Simulation summary

## ScTi₂InC (P4/mmm)
DFT-HSE06 results
C33: 295.6 GPa
C44: 94.27 GPa
Poisson's ratio (Voigt–Reuss–Hill average): 0.198
polycrystalline longitudinal sound velocity: 7.182 km/s
polycrystalline transverse sound velocity: 4.408 km/s
Debye temperature (elastic): 574.2 K